crystal & case & functional & remark & relative weight of the specified vibration in the band [%] \\
\hline
bare Mo(110) & band of the bend of NH bonded to two Mo and N (the higher in wavenumber of 2 such; one mode per cell) at the reacting site after the step N2H4 → NHNH2* + H* (N2H4 dissociates at a bond to H), 1.1 nm² cell & r²SCAN+rVV10 & the product may have lower forms & 80 \\
(101) surface of α-cristobalite SiO$_{2}$ with 4.9 Q³ silanols/nm² & band of the bend of OH bonded to Si (the 2nd highest in wavenumber of 4 such; one mode per cell) at the reacting site after the step O-Ru(C5H5)* + HCOOH → O-Ru(O2CH)* + CpH (earlier: RuCp2 binds at O-H and loses Cp as CpH), cell area 1.6 nm² & r²SCAN+rVV10 & the product may have lower forms & 66 \\
β-Si$_{3}$N$_{4}$(0001) covered with NH$_{2}$ (6.0 nm⁻²) and NH (6.0 nm⁻²) & band of the rock of NH2 bonded to Si (4 modes per cell) at the reacting site before the step Ru(chd)(CO)3 → Ru(chd)(CO)2* + CO (chd = 1,3-cyclohexadiene), cell area 1.5 nm² & r²SCAN+rVV10 & less sure, as it couples to atoms that were held & 76 \\
clean ($\bar{1}$11) facet of m-HfO$_{2}$ & band of the torsion of CH3 bonded to N (mixed with the skeletal bend at Si bonded to two C, N and O; rock of CH3 bonded to Si; the highest in wavenumber of 3 such; one mode per cell) at the reacting site after the step SiMe2(NMe2)2 → SiMe2(NMe2)* + NMe2*, cell area 1.3 nm² & r²SCAN+rVV10 & the product may have lower forms & 25 \\
bare Ir(111) & band of the rock of CH3 bonded to N (mixed with the antisymmetric deformation of CH3 bonded to N; the highest in wavenumber of 4 such; 3 modes per cell) at the reacting site after the step Hf(NMe2)4 → Hf(NMe2)3* + NMe2*, 1.0 nm² cell & r²SCAN+rVV10 & the product may have lower forms & 70 \\
amorphous Al$_{2}$O$_{3}$ slab bearing 7.2 OH per square nanometer of surface & band of the bend of OH bonded to Al (mixed with the Al-O stretch of O bonded to two Al and Hf; one mode per cell) at the reacting site after the step O-H* + HfCl4 → O-HfCl3* + HCl, cell area 1.1 nm² & r²SCAN+rVV10 & one small patch, and a learned potential made the glass; other bonds also changed, which the equation doesn't show; the product may have lower forms & 30 \\
Ru(0001) with no preadsorbed species & band of the rock of CH3 bonded to N (the highest in wavenumber of 3 such; one mode per cell) at the reacting site after the step SiMe3* → SiMe2* + Me* (earlier: SiMe3(NMe2) dissociates at its bond to NMe2), cell area 1.0 nm² & r²SCAN+rVV10 & the product may have lower forms & 75 \\
bare silicon (001) surface with a 2×1 reconstruction & band of the bend of SiH bonded to C and two Si (mixed with the antisymmetric Si-C stretch of C bonded to four Si; skeletal bend at C bonded to four Si; the lower in wavenumber of 2 such; one mode per cell) at the reacting site after the step SiH2Cl2(g) → SiHCl2* + H* (at the two atoms of one dimer (bare Si and bare C)), cell area 2.4 nm² & r²SCAN+rVV10 & the product may have lower forms; less sure, as it couples to atoms that were held & 38 \\